First-principles data

Calculations on a Si dangling bond back-bonded to three C atoms near the Al₂O₃/4H-SiC(0001) interface (0.8 Å into the 4H-SiC from interface 1, the Si face, (0001), of 4H-SiC against Al2O3, total charge 0, reaction: Si• + HCl → Si-Cl + H) with r²SCAN (remark: one path at one site in one model; the start was held apart, and is no minimum; the path dips below its end; not checked against measurements) yield a reaction energy (final less initial state) of -0.76 eV.
Calculations on an O atom (of a hydroxyl; neighbours Ga at 1.93 Å (which has 5 O), Ga at 2.11 Å (6 O), In at 2.62 Å (6 O); H at 0.982 Å; 0.98 Å from the defect) at interstitial H (charge +1; as a hydroxyl; nearest metals Ga at 2.4 Å, In at 2.6 Å, Ga at 2.6 Å, In at 2.9 Å and In at 2.9 Å) in In-Ga-Zn oxide (amorphous, 3:1:1 metal atomic ratio) with LAK ΔSCF on r2SCAN geometries (remark: a learned potential made the glass; without the cell's charged background, about 0.2 eV higher per unit of positive charge) yield a core-level O 1s binding-energy shift (relative to its element's mean in the defect-free film) of 1.27 eV.
With optB88-vdW//rev-vdW-DF2, we obtain for atomic O on Me-amd-precovered (2.5 nm⁻²) Rh(111) (1.57 nm² cell, Me-amd: N,N'-dimethylacetamidinate) (remark: the same calculation in rev-vdW-DF2 missed its lab check on clean surfaces; the clean surface's cell may differ in width) a change in adsorption energy from the clean surface (positive if weaker) of -0.06 eV.
With rev-vdW-DF2, we obtain for CCHC adsorbed on Ir(100) a net Bader charge on the adsorbate of -0.53 e, a work function change on adsorption (one adsorbate per 1.19 nm²) of -0.39 eV and a highest harmonic wavenumber of the adsorbate of 3094 cm-1.
Calculations on an ordered alloy with aluminum at a site fraction x = 1/16 on the germanium sublattice of germanium (Ge) (Fd3̄m, cubic) (modeled as electrically neutral Ge₁₅Al in a F4̄3m cell) with r²SCAN (remark: good to about 1 Å³) yield a volume change per Al atom (from the pure host) of 2.6 Å³.
Calculations on the pre-reaction complex of the gas-phase ligand exchange ScH₂Cl + BH₃ → ScH₃ + BH₂Cl (spin-zero state) with ωB97X-D3(BJ) yield a H-B Mayer bond order (additional bond between the two reactants) of 0.76 and a total Hirshfeld charge on the first reactant's atoms of 0.19 e.
Calculations on an O atom (bonded to 1 In and 2 Ga; 2.77 Å from the defect) at an O vacancy holding two H (charge 0; as two H on metals; the missing O was bonded to 1 In and 2 Ga; nearest metals Ga at 2.0 Å, Ga at 2.2 Å, In at 2.3 Å, Ga at 2.8 Å and Ga at 3.5 Å) in amorphous In-Ga oxide (In:Ga = 1:2) with LAK on r2SCAN geometries (remark: such values missed their lab check; a learned potential made the glass) yield a quadrupole coupling C_Q of ¹⁷O of 4.45 MHz.
Calculations on the reaction O-Mo(NtBu)2(NMe2)* + H2O → O-Mo(NtBu)(NHtBu)(NMe2)(OH)* (addition across a double bond; following O-H* + Mo(NtBu)2(NMe2)2 → O-Mo(NtBu)2(NMe2)* + HNMe2; the grafted Mo is bonded to one O of the surface) on OH-terminated α-cristobalite SiO₂(101), 4.9 single SiOH/nm² (surface supercell of 1.63 nm²) with transition-state theory on RPBE//r2SCAN+rVV10 (remark: not checked against measurements) yield a log10 of the rate of crossing the barrier in s⁻¹ (from the gas at 1 Torr, per free site, 100 °C) of -5.9, a log10 of the rate of crossing the barrier in s⁻¹ (from the gas at 1 Torr, per free site, 200 °C) of -4.3, a log10 of the rate of crossing the barrier in s⁻¹ (from the gas at 1 Torr, per free site, 300 °C) of -3.3, a log10 of the rate of crossing the barrier in s⁻¹ (from the gas at 1 Torr, per free site, 400 °C) of -2.5 and a log10 of the rate constant of crossing the barrier in s⁻¹ (from the adsorbed state, 100 °C) of 2.8.
Calculations on gaseous Fe(dmbd)(CO)3 (name: tricarbonyl(2,3-dimethylbutadiene)iron) with binary-encounter-Bethe (BEB) theory on G0W0 levels//ωB97X-D3(BJ) (remark: not checked against measurements) yield a peak total electron-impact ionization cross section of 28.8 Å² and an electron energy at the peak of the ionization cross section of 85 eV.
With HSE, we obtain for Rh on the Zn site in zinc monoxide (ZnO) (most stable geometry for each charge state) (remark: not checked against measurements) a relaxation volume (charge +2, Fermi level at the valence band top) of 10.3 Å³, a relaxation volume (charge +2, Fermi level at the conduction band bottom) of 15.5 Å³, a slope of the formation energy with tensile biaxial strain in the (001) plane (charge +2, Fermi level at the valence band top) of -177 meV/%, a slope of the formation energy with tensile strain under uniaxial stress along [100] (charge +2, Fermi level at the valence band top, minimum over orientations) of -89 meV/% and a slope of the formation energy with tensile strain under uniaxial stress along [100] (charge +2, Fermi level at the valence band top, maximum over orientations) of -31 meV/%.
With HISS + one-dimensional multiphonon theory with HSE06 coupling, we obtain for a complex of a Si-on-C antisite and Mg on the Si site in 4H-carborundum (Si on h and C on k, m = 2 μB at charge +2, m = 1 μB at charge +1, q = +2 in a metastable configuration) (remark: it has rearranged away from the named sites; one charge is never the lowest (negative U); depends on where the coupling is taken; such values missed their lab check badly, and real capture can be far faster) a direct multiphonon capture cross-section at 300 K (hole capture at charge +1) of 3.2e-18 cm².
Calculations on a C atom (in C6H16HfN2; bonded to 2 H, N and C; one of 2 alike) of the adsorbed product of the step O-H* + O-Hf(NEtMe)3* → (O)2Hf(NEtMe)2* + HNEtMe (earlier: Hf(NEtMe)4 binds at O-H and loses NEtMe as HNEtMe) on amorphous Ta₂O₅ surface with OH at an areal density of 4.7 nm⁻² (surface coverage 0.79 nm⁻²) with HSE06 ΔSCF on r2SCAN+rVV10 geometries (remark: not checked against measurements; one small patch, and a learned potential made the glass; the surface is metastable, as it has a lower form; the product may have lower forms) yield a core-level C 1s binding-energy shift (relative to C bonded to 2 H, N and C in gaseous Hf(NEtMe)4) of -0.45 eV.
With r2SCAN on HSE06 geometries, we obtain for Fe on Mg's site in MgO (Fm-3m) (charge -1, spin 3/2, about D2h symmetry, nucleus: Fe with 6 O at 2.22 to 2.23 Å, part of the defect and with the most spin) a net spin on the atom (in its Voronoi cell) of 2.836 electrons.
Calculations on [Ge(C₆H₄O₂)₂(OH)₂]2- in aqueous media (octahedral, singlet, ligand bound by 4 phenolic O; ligand, in any protonation state: catecholate) with B3LYP-D4/C-PCM with no outer waters yield a highest harmonic wavenumber of 3817 cm-1.
Calculations on the O primary knock-on atom (PKA) in indium gallium zinc oxide (InGaZnO₄) (layered, Ga/Zn ordering, b < a < c, PKA with 3 In and 1 Zn nearest neighbours, 182 atoms at 0 K, fired roughly 3° away from [1̄00], 30° from the closest bond, track passing 1.1 Å from the In atom 1.9 Å ahead) with r2SCAN molecular dynamics (remark: may be off, as a trajectory didn't conserve energy well) yield a farthest excursion of the struck atom (after a recoil of 15.7 eV) of 2.98 Å and a farthest excursion of the struck atom (after a recoil of 17.2 eV) of 3.10 Å.
With GGA-PBEsol, we obtain for diffusion of the pair of substitutional P and a vacancy on Si sites along the (211) twin boundary in C11b MoSi2 (remark: not checked against measurements) a migration barrier (along [1-20]) of 1.34 eV, a migration barrier (along [21-5]) of 1.34 eV and a migration barrier in the easiest direction minus the bulk's of 0.52 eV.
With TASK, we obtain for an O vacancy near the interface of Al2O3 on In0.5Ga0.5As(110) (2.5 Å into the amorphous Al2O3 from interface 2, the lower (110) face of In0.5Ga0.5As against Al2O3, at a site bonded to 3 Al) (remark: one site in one model; includes a wider rearrangement of the stack; not converged with the cell's size; a lower structure may be missing; the same calculation in HSE06 missed its lab check) an effective correlation energy U (charge +1) of -1.46 eV.
With RPBE on r2SCAN geometries, we obtain for Zr diffusing by the vacancy mechanism in TiRu (Pm3̄m, cubic) (replacing titanium, with a titanium-site vacancy as its partner) (remark: not checked against measurements) a solute-vacancy binding energy (positive if they attract) of 0.14 eV.
Calculations on the reaction RuO4* → RuO3* + O* on Al-terminated RuAl(100) precovered with 16.7 H per nm² (1.07 nm² cell) with RPBE//rev-vdW-DF2 (remark: the saddle has no imaginary mode on a rigid slab; the surface itself rearranges; the layer rearranges into a higher form than its reference, and a lower one may exist) yield an energy of the transition state relative to the gas-phase reactant of -4.47 eV and an energy of the transition state less that on the clean surface, both relative to the gas of 1.04 eV.
Calculations on an O atom (bonded to 2 In, 1 Ga and 1 Zn; 3.19 Å from the defect) at an O vacancy (charge +2; the missing O was bonded to 2 In and 2 Zn; nearest metals In at 1.8 Å, Zn at 2.0 Å, Zn at 2.3 Å, In at 3.0 Å and Ga at 3.3 Å) in In-Ga-Zn oxide (amorphous, 2:3:1 metal atomic ratio) with r²SCAN (remark: not checked against measurements; a learned potential made the glass; without the cell's charged background, about 0.2 eV higher per unit of positive charge; with the core hole its sign may differ) yield an initial-state O 1s binding-energy shift (relative to its element's mean in the defect-free film) of -0.27 eV and an initial-state O 1s binding-energy shift (relative to the same atom without the defect) of -0.34 eV.
Calculations on bulk BAs (F-43m) in which Be substitutes for 6.25% of the B (N_Be = 2.3×10²¹ cm⁻³) (neutral dopants in a periodic supercell, undoped r2SCAN lattice parameters, without SOC) with r²SCAN (remark: not checked against measurements) yield a shift of the valence band edge on doping (aligned at the host's cores) of 0.221 eV, a spectral weight kept by the valence band edge of 95 %, a share of the valence band edge on Be of 3.8 %, a shift of the conduction band edge on doping (aligned at the host's cores) of 0.156 eV, a spectral weight kept by the conduction band edge of 97 % and a share of the conduction band edge on Be of 1.7 %.
Calculations on one triplet O2 molecule in amorphous Si₄₄O₆₆ (SiOₓ, x = 1.5) with PBE0-D3(BJ) on r2SCAN+rVV10 geometries (remark: not checked against measurements; the glass is a bond-switching model; the search can miss sites where the gas takes an electron or reacts) yield a solution energy at the lowest site (from the free gas, negative if bound, median over 5 cells) of -0.19 eV.
With r2SCAN+rVV10, we obtain for the reaction I* + H* → HI(g) (recombinative desorption) at two neighbouring top atoms (Ge-I and Sn-H) on otherwise H-terminated Ge(111) (surface supercell of 1.25 nm²) a zero-point correction to the reaction energy (to the separated products) of -0.06 eV.
Calculations on the etch step SF6(g) → F (on 1 Si) + SF5 (on 1 N and 1 Si) (SF6 breaking its S-F bond) on bare β-Si3N4(0001) (1.50 nm² cell) with r2SCAN+rVV10 (remark: the surface is metastable, as it has a lower form) yield a highest occupied level of the slab (before the step, relative to vacuum) of -6.21 eV, a lowest unoccupied level of the slab (before the step, relative to vacuum) of -3.34 eV, a highest occupied level of the slab (after the step, with any gaseous product gone, relative to vacuum) of -5.96 eV and a lowest unoccupied level of the slab (after the step, with any gaseous product gone, relative to vacuum) of -4.94 eV.
Calculations on W substituted at the Ti position in non-crystalline TiB₂ (site average) with r²SCAN (remark: a learned potential made the glass) yield a Bader charge of W of 0.73 e, a Bader volume of W of 14.7 Å³, a magnetic moment of W of 0 μB and a distance from W to its nearest atom of 2.25 Å.
With PBEsol ΔSCF on HSE06 geometries, we obtain for an O atom (bonded to 2 Si at 1.62 to 1.64 Å with an angle of 133°; 2.6 Å from the defect's centre; 1.5 Å into the amorphous SiO2 from the interface) at interstitial H (charge 0; spin moment 1 μB; 0.1 Å into the Si from the interface) in a stack of structural model 2 of SiO₂ on (001)-oriented Si (remark: atoms' shifts narrowly missed their lab check; one small model of the interface; the mean of any spin-split line) a core-level O 1s binding-energy shift (relative to the same atom without the defect) of 0.15 eV.
With ωB97M-V/SMD//B3LYP-D4, we obtain for the intermediate in the aqueous cleavage of the Ga-O bond of Ga(OH)2(H2O)-OGa(OH)2(H2O) (a cluster model of Ga2O3) by NH3 (3 further explicit waters, etchant at 1 mol/L, a path on which the metal first binds the new group; at this point: with the bond whole and a new group other than water on the metal) a Ga-O Wiberg bond order (bond to the leaving group) of 0.47 and a Ga-N Wiberg bond order (new bond) of 0.40.
With finite-field PBEsol, we obtain for those unreacted Si-H bonds that were held in place (14 per cell) around the step H* + H* → H2(g) (with one atom from each of two neighbouring top atoms that aren't dimerised (SiH-H and SiH-H); each site atom also has an outer H) on H-terminated Si(001)-(2×1) (simulation cell of 2.4 nm²) (remark: not checked against measurements; each bond is taken as a local mode) a summed infrared intensity of their stretches (before the step, field normal to the surface) of 182 km/mol.
Calculations on Ta migration by the vacancy mechanism in HfB2 (P6/mmm) (on Hf's site, paired with a vacancy of Hf) with RPBE on r2SCAN geometries (remark: not checked against measurements; activation energies built on it missed their lab check) yield a migration barrier (within the (001) plane) of 7.03 eV, a upper bound on the migration barrier (in all three dimensions) of 8.58 eV and a top of the highest hop in which the guest moves (above the lowest guest-vacancy pair) of 7.03 eV.
With GGA-PBEsol, we obtain for Zr in an interstitial position in rutile tin(IV) oxide (in the lowest-lying minimum on its diffusion path) (remark: not checked against measurements) a relaxation volume (charge +4, Fermi level at the valence band top) of 16.8 Å³ and a relaxation volume (charge +4, Fermi level at the conduction band bottom) of 51.1 Å³.
Calculations on an In atom (bonded to 6 O; 2.76 Å from the defect) at interstitial H (charge +1; as a hydroxyl; nearest metals In at 2.7 Å, In at 2.8 Å, Zn at 2.8 Å, In at 2.9 Å and In at 3.1 Å) in amorphous oxide of In and Zn in the atomic ratio 2:1 with HSE06 on r2SCAN geometries (remark: such values missed their lab check, which had only other elements; a learned potential made the glass) yield a quadrupole coupling C_Q of ¹¹⁵In of 124 MHz.
Calculations on a C atom (in C4H12NSi; bonded to 3 H and Si; one of 2 alike) of reacted SiMe3(NMe2) (split into C4H12NSi (on C) and CH3 (on C)) on clean diamond C(100)(2×1), symmetric-dimer reconstruction (surface coverage 0.99 nm⁻²) with r2SCAN ΔSCF on r2SCAN+rVV10 geometries (remark: not checked against measurements; other products may be lower) yield a core-level C 1s binding-energy shift (relative to C bonded to 3 H and Si in gaseous SiMe3(NMe2)) of 0.13 eV, an initial-state part of the C 1s shift (relative to C bonded to 3 H and Si in gaseous SiMe3(NMe2)) of 1.47 eV and a final-state (screening) part of the C 1s shift (relative to C bonded to 3 H and Si in gaseous SiMe3(NMe2)) of -1.34 eV.